When BaRuAs (space group P4/nmm) is calculated with hybrid DFT (HSE06), the bulk modulus B0 is 34 GPa.
We ran GW (G0W0 from r²SCAN) on Sr3CaBr8 (space group I4/mmm) (-1.5% uniaxial strain along [001]) and found that its calculated band gap Eg is 6.27 eV.
When ZrNbV2N4 (space group Pmm2) is calculated with DFT-PBEsol, the mean atomic volume is 9.7 Å³/atom.
We ran EV93 on MnGa2S2O2 (space group C2) (remark: not the ground state) and found that its largest atomic spin magnetic moment is 4.415 Bohr magnetons.
We ran MACE-MPA-0 (machine-learned potential) on TaNb2W3 (space group P4/mmm) and found that its mean atomic volume is 17.1 Å³/atom.
We ran vdW-DF-cx on K2RuO2Cl4 (space group I4/mmm) and found that its mean atomic volume is 23.2 Å³/atom.
We ran r²SCANh on rhombohedral KNbO3 (space group R3m) and found that its calculated band gap Eg is 3.33 eV.
We ran DFT (r2SCAN) on Sc2PbSnO6 (space group R-3) (remark: without LO-TO splitting) and found that its highest phonon wavenumber at q = 0 (without LO–TO splitting) is 689 cm-1.